## Fe6ZnGe (P4/mmm, No. 123), -1.6% biaxial strain parallel to (001)
DFT (r2SCAN) results
lowest optical phonon frequency at Γ (imaginary shown as negative): 148.6 cm⁻¹

## full-Heusler LuPd2Sn
MACE-MPA-0 (machine-learned potential) results
lowest optical phonon frequency at Γ (imaginary shown as negative): 75.01 cm⁻¹

## Ta2Cu (I4/mmm)
PET-OMat-S (machine-learned potential) results
lowest optical phonon frequency at Γ (imaginary shown as negative): 91.01 cm⁻¹

## FrK3I4 (Cmmm, No. 65)
DFT (r2SCAN) results
lowest optical phonon frequency at Γ (imaginary shown as negative): 24.44 cm⁻¹
mean electronic dielectric constant ε∞: 2.724
long-wavelength index of refraction (isotropic average): 1.651

## YRuZn (P-6m2, No. 187)
BEEF-vdW results
lowest optical phonon frequency at Γ (imaginary shown as negative): 98.54 cm⁻¹

## Al4PAs3 (Pmm2, No. 25), -4.5% uniaxial strain parallel to [001]
DFT (r2SCAN) results
lowest optical phonon frequency at Γ (imaginary shown as negative): 97.11 cm⁻¹
average κL at 300 K: 57.75 W/(m·K)
mean κ_lat of the monoisotopic crystal at T = 300 K: 57.75 W/(m·K)

## Ba3GeO (Imma, No. 74)
DFT (r2SCAN) results
lowest optical phonon frequency at Γ (imaginary shown as negative): 13.32 cm⁻¹

## Ga3Al5N8 (P3m1)
DFT (r2SCAN) results
lowest optical phonon frequency at Γ (imaginary shown as negative): 75.37 cm⁻¹
average κL at 300 K: 142.1 W/(m·K)
lattice thermal conductivity perpendicular to the c axis at 300 K: 176.5 W/(m·K)
lattice thermal conductivity κL along c at 300 K: 73.36 W/(m·K)
mean κ_lat of the monoisotopic crystal at T = 300 K: 149.9 W/(m·K)

## AcBr2I (Cmcm, No. 63), +1% uniaxial strain parallel to [010]
DFT (PBEsol) results
lowest optical phonon frequency at Γ (imaginary shown as negative): 40.68 cm⁻¹
mean electronic dielectric constant ε∞: 4.904
long-wavelength index of refraction (isotropic average): 2.214

## CsAlSi (P-6m2)
DFT (PBEsol) results
lowest optical phonon frequency at Γ (imaginary shown as negative): 71.84 cm⁻¹

## Co3Si (Fm-3m, No. 225)
DFT (r2SCAN) results
lowest optical phonon frequency at Γ (imaginary shown as negative): 261.7 cm⁻¹

## InAl3P4 (Pmm2, No. 25)
DFT (PBEsol) results
lowest optical phonon frequency at Γ (imaginary shown as negative): 78.46 cm⁻¹
mean electronic dielectric constant ε∞: 8.898
long-wavelength index of refraction (isotropic average): 2.983

## BiAs3S2Te4 (R3m, No. 160)
PET-OMat-S+D3(BJ) (machine-learned potential) results
lowest optical phonon frequency at Γ (imaginary shown as negative): -62.21 cm⁻¹

## FeRh3Al2 (P4/mmm), -3% uniaxial strain along [100]
SevenNet-l3i5 (machine-learned potential) results
lowest optical phonon frequency at Γ (imaginary shown as negative): 87.74 cm⁻¹

## Ge3S2BrCl (Cm)
PET-OMat-S (machine-learned potential) results
lowest optical phonon frequency at Γ (imaginary shown as negative): 53.41 cm⁻¹

## Na2KAt3 (P-3m1, No. 164)
DFT (PBEsol) results
lowest optical phonon frequency at Γ (imaginary shown as negative): 33.15 cm⁻¹
mean electronic dielectric constant ε∞: 3.819
long-wavelength index of refraction (isotropic average): 1.954
Δn (ne − no): -0.002

## HfTi2S6 (P-31m, No. 162), -0.5% biaxial strain parallel to (0001)
PET-MAD-S 1.6+D3(BJ) (machine-learned potential) results
lowest optical phonon frequency at Γ (imaginary shown as negative): 79.72 cm⁻¹

## PdNi2Ga (P4/mmm), +1.6% biaxial strain in the (110) plane, other dimensions held
PET-OMat-S (machine-learned potential) results
lowest optical phonon frequency at Γ (imaginary shown as negative): 104.7 cm⁻¹

## CoMnCr4Se8 (F-43m, No. 216)
DFT (PBEsol) results
remark: not the ground state
lowest optical phonon frequency at Γ (imaginary shown as negative): 79.15 cm⁻¹

## Al6Si5 (R-3c, No. 167), -0.8% biaxial strain parallel to (0001)
DFT (PBEsol) results
lowest optical phonon frequency at Γ (imaginary shown as negative): 57.70 cm⁻¹

## SrO4 (P2/m)
r2SCAN+D3(BJ) results
lowest optical phonon frequency at Γ (imaginary shown as negative): -97.14 cm⁻¹

## CuGeP2 (I-42d, No. 122)
MACE-MPA-0 (machine-learned potential) results
lowest optical phonon frequency at Γ (imaginary shown as negative): 80.50 cm⁻¹

## Zr2TiSiO8 (C222, No. 21)
DFT (PBEsol) results
remark: doubtful: two programs disagree under PBEsol
lowest optical phonon frequency at Γ (imaginary shown as negative): -64.79 cm⁻¹

## CsRb2Ir3Te6 (Cm, No. 8)
MACE-MPA-0 (machine-learned potential) results
lowest optical phonon frequency at Γ (imaginary shown as negative): 46.10 cm⁻¹

## Mg5ZnTe6 (P-31m, No. 162), ε = +2% along [0001], all other strain components zero
PET-MAD-S 1.6 (machine-learned potential) results
lowest optical phonon frequency at Γ (imaginary shown as negative): 31.27 cm⁻¹

## Na2TlPSe4 (I-42m, No. 121)
PET-OMat-S (machine-learned potential) results
lowest optical phonon frequency at Γ (imaginary shown as negative): 13.48 cm⁻¹

## NbRu2Al (Fm-3m, No. 225), +0.5% biaxial strain parallel to (001)
PET-OMat-S (machine-learned potential) results
lowest optical phonon frequency at Γ (imaginary shown as negative): 193.6 cm⁻¹

## HgHfF6 (Fm-3m, No. 225)
DFT (PBEsol) results
lowest optical phonon frequency at Γ (imaginary shown as negative): -25.10 cm⁻¹
mean electronic dielectric constant ε∞: 2.297
long-wavelength index of refraction (isotropic average): 1.516
Δn (ne − no): 0.000

## AuZnGaSe3 (Cm, No. 8)
PET-MAD-S 1.6 (machine-learned potential) results
lowest optical phonon frequency at Γ (imaginary shown as negative): 23.32 cm⁻¹

## Pb2Sn2SeTe3 (R3m, No. 160), +1% biaxial strain parallel to (0001)
DFT (PBEsol) results
lowest optical phonon frequency at Γ (imaginary shown as negative): 23.26 cm⁻¹

## Zr2N2Se (P6_3/mmc, No. 194), -1% biaxial strain parallel to (0001)
DFT (PBEsol) results
lowest optical phonon frequency at Γ (imaginary shown as negative): 74.57 cm⁻¹

## MgGa2GeN4 (I-42m, No. 121), -1.5% uniaxial strain parallel to [001]
hybrid DFT (HSE06) results
lowest optical phonon frequency at Γ (imaginary shown as negative): 211.6 cm⁻¹